DFT results

We ran DFT-r2SCAN on an aluminum-for-silicon substitution (Al<sub>Si</sub>) in HfSn<sub>2</sub>SiO<sub>8</sub> (I-4m2) (on 1 of 4 sublattice sites) and found that its unit-cell parameter a is 6.699 Å, its unit-cell parameter c is 6.418 Å, its mean distance between the dopant and its 4 nearest neighbours is 1.760 Å and its volumetric strain based on volume per atom is 0.715 %.
When the (11-20) surface of Ge9C (R3m) (5.8 Å film) is calculated with DFT-HSE06 (remark: doubtful: it includes the strain energy of another functional's geometry), the surface energy σ is 0.78 J/m².
We ran DFT (LDA) on the (100) surface of SrAgTeF (P4/nmm) (4.3 Å film) (remark: doubtful: it includes the strain energy of another functional's geometry) and found that its surface energy σ is 0.65 J/m².
We ran WC on La<sub>4</sub>Br<sub>5</sub>Cl (C2/m) (remark: doubtful: it includes the strain energy of another functional's geometry) and found that its ΔE<sub>f</sub> is -1.83 eV atom⁻¹.
We ran DFT-r2SCAN on a neutral copper vacancy defect (Vac<sub>Cu</sub>) (site 2 of 2) in Au<sub>12</sub>Cu<sub>3</sub>Zn (P4/mmm) (simulation box of 32 atoms) and found that its mean outward NN displacement Δr around the defect is -0.010 Å and its maximum change in position of a host atom is 0.050 Å.
When the (010) surface of Sr2HfPbO6 (P21/c) (8.8 Å film) is calculated with vdW-DF-C09, the computed VBM–CBM gap is 1.67 eV.
When a (110)-oriented slab of RhPtPd<sub>2</sub>Ga<sub>2</sub> (approximately 7 Å thick, indexed in the unit cell of the ordered structure) is calculated with DFT-PBEsol, the unit-cell parameter a is 5.453 Å, the b lattice parameter is 8.711 Å, the mean distance to the closest neighbouring atom is 2.469 Å and the out-of-plane distance between the outermost atoms is 5.943 Å.
When an iron-for-manganese substitution (Fe<sub>Mn</sub>) (next to 6 Te and 1 Ti) in Mn<sub>2</sub>TiCrTe<sub>6</sub> (R3) (on 1 of 8 sublattice sites) is calculated with mBEEF, the density of states N(E) averaged over approximately E<sub>F</sub> ± 0.4 eV is 0.479 states/eV per atom, the spin polarization near E<sub>F</sub> is 8.80 %, the net μ<sub>spin</sub> per cell is 10.3 μB and the highest spin magnetic moment among all atomic sites is 3.957 μB.
When c-zirconium(IV) nitride is calculated with optB86b-vdW, the computed width of the largest electronic gap close to E<sub>F</sub> is 0.689 eV and the computed E<sub>gap</sub> (HOMO-LUMO) is 0.689 eV. Measurements on it find a band gap of 1.6 eV (cubic Th3P4 type, direct; spectroscopy combined with theory, soft X-ray spectroscopy).
We ran SCAN+rVV10 on a (10-10)-oriented surface of Sc<sub>3</sub>Pt<sub>2</sub> (P-3m1) (7.9-Å-thick slab) and found that its WF is 3.99 eV.
When Cs<sub>2</sub>CaZn<sub>2</sub>Se<sub>2</sub>S<sub>2</sub> (C2/m) is calculated with DFT-HSE06, the computed VBM–CBM gap is 3.03 eV.
We ran DFT-r2SCAN on Nb<sub>4</sub>AlC<sub>2</sub>P (P-6m2) and found that its density of states N(E) averaged over approximately E<sub>F</sub> ± 0.4 eV is 0.369 states/eV per atom.
We ran DFT-PBEsol on Mo2CrRuN4 (P-3m1) and found that its volume per atom is 9.3 Å^3/atom.
We ran HSEsol on Mg<sub>2</sub>Sc<sub>2</sub>Pd<sub>3</sub>Pt<sub>9</sub> (I4/mmm) and found that its volume per atom is 15.0 Å^3/atom.
We ran BEEF-vdW on an indium-for-magnesium substitution (In<sub>Mg</sub>) (site 1 of 3) in CaMg<sub>5</sub>As<sub>4</sub> (P-3m1) (on 1 of 35 sublattice sites) (remark: doubtful: the moment doesn't fit the electron count, so bands are partly filled on this k-mesh) and found that its net μ<sub>spin</sub> per cell is 0.502 μB and its highest spin magnetic moment among all atomic sites is 0.109 μB.
We ran DFT-HSE06 on CdBiO<sub>3</sub> (R3) and found that its ΔE<sub>f</sub> is -0.96 eV atom⁻¹.
When an aluminum-for-cobalt substitution (Al<sub>Co</sub>) (next to 4 Mn and 8 Ni) in MnFeCo<sub>2</sub>Ni<sub>4</sub> (P4/mmm) (on 1 of 8 sublattice sites) is calculated with PET-OMat-S (machine-learned potential), the substitution energy E<sub>sub</sub> is -1.31 eV.
We ran DFT-r2SCAN on a neutral platinum vacancy defect (Vac<sub>Pt</sub>) in LaPt<sub>2</sub>Zn<sub>2</sub> (P4/mmm) (simulation box of 30 atoms) and found that its mean outward NN displacement Δr around the defect is -0.036 Å and its maximum change in position of a host atom is 0.095 Å.
When a neutral boron vacancy defect (Vac<sub>B</sub>) in RaB<sub>2</sub>PbO<sub>6</sub> (R-3) (simulation box of 30 atoms) is calculated with DFT-r2SCAN, the mean outward NN displacement Δr around the defect is -0.164 Å and the maximum change in position of a host atom is 0.403 Å.
When a (010)-oriented slab of YPtAg (approximately 14 Å thick, indexed in the unit cell of the ordered structure) is calculated with TM, the WF is 2.68 eV.
When the (11-20) surface of Na2ScO6I (R-3) (5.5 Å film) is calculated with HISS, the computed VBM–CBM gap is 3.69 eV.
We ran MACE-MPA-0 (machine-learned potential) on a neutral tungsten vacancy defect (Va<sub>W</sub>) in V<sub>3</sub>WAl<sub>2</sub>C<sub>2</sub> (P3m1) (pure-element reservoirs, 32-atom supercell) and found that its E<sub>form</sub> is 2.83 eV.
When a (100)-oriented surface of In<sub>2</sub>GaTe<sub>3</sub> (I4/mmm) (6.4-Å-thick slab) is calculated with DFT (LDA) (remark: doubtful: it includes the strain energy of another functional's geometry), the surface energy σ is 0.54 J/m².
When Ga3NP2 (I-4m2) is calculated with DFT-PBEsol, the computed VBM–CBM gap is 0.21 eV.